With DFT-PBEsol, we obtain for a neutral zinc-on-titanium antisite in zinc hexafluorotitanate (space group Fm-3m) (supercell of 32 atoms) (remark: doubtful: two programs disagree under PBEsol) a net spin moment of the cell of 2 μB and a largest spin moment on one atom of 0.255 μB.
Calculations on a neutral lithium-on-titanium antisite in LiTiNO (space group Pmmn) (supercell of 32 atoms) with DFT-r2SCAN (remark: doubtful: the moment doesn't fit the electron count, so bands are partly filled on this k-mesh) yield a net spin moment of the cell of 1.875 μB and a largest spin moment on one atom of 0.289 μB.
Calculations on an antimony-on-germanium substitution in Li2ZnGeS4 (space group Pc) (substituted fraction x = 1/4) with DFT-PBEsol yield a net spin moment of the cell of 1 μB and a largest spin moment on one atom of 0.148 μB.
Calculations on a lead-on-indium substitution in In2MnZr2S6 (space group C2/m) (substituted fraction x = 1/6) with MS1 (remark: not the ground state) yield a net spin moment of the cell of 14 μB and a largest spin moment on one atom of 4.364 μB.
With DFT-r2SCAN, we obtain for a carbon-on-nitrogen substitution (site 1 of 7) in Ga2Al5N7 (space group R3m) (dopant: C, 14.3%) (remark: doubtful) a net spin moment of the cell of 0.234 μB and a largest spin moment on one atom of 0.122 μB.
With DFT-PBEsol, we obtain for P substituting for O (4-fold site) in LaLuO3 (space group Pnma) (1 in 24) a net spin moment of the cell of 1 μB and a largest spin moment on one atom of 0.429 μB.
With DFT (LDA), we obtain for a silver-on-molybdenum substitution in 2H-molybdenum ditelluride (substituted fraction x = 1/8) (remark: doubtful: the moment doesn't fit the electron count, so bands are partly filled on this k-mesh) a net spin moment of the cell of 0.779 μB and a largest spin moment on one atom of 0.609 μB.
Calculations on a neutral aluminum-on-antimony antisite (site 2 of 5) in Ga2Al5As2Sb5 (space group R3m) (supercell of 42 atoms) with HISS (remark: doubtful: the moment doesn't fit the electron count, so bands are partly filled on this k-mesh) yield a net spin moment of the cell of 1 μB and a largest spin moment on one atom of 0.163 μB.
Calculations on C substituting for N (next to 1 Ga, 2 Ge and 1 Zn) in Zn3Ga2Ge3N8 (space group P-4) (1 in 16) with r²SCAN+rVV10 yield a net spin moment of the cell of 1 μB and a largest spin moment on one atom of 0.327 μB.
Calculations on a nickel-on-lithium substitution (site 2 of 2) in wurtz-kesterite Li2CoSnS4 (substituted fraction x = 1/8) with DFT-PBEsol (remark: doubtful: the moment doesn't fit the electron count, so bands are partly filled on this k-mesh) yield a net spin moment of the cell of 12.9 μB and a largest spin moment on one atom of 2.106 μB.
Calculations on a neutral nickel monovacancy (next to 6 Ag and 6 Ni) in Ni7Ag2 (space group P-31m) (supercell of 27 atoms) with DFT-r2SCAN (remark: doubtful) yield a net spin moment of the cell of 12.63 μB.
With DFT-PBEsol, we obtain for a lead-on-nickel substitution in nickel(II) tungstate (space group P2/c) (substituted fraction x = 1/4) (remark: not the ground state) a net spin moment of the cell of 6 μB and a largest spin moment on one atom of 1.563 μB.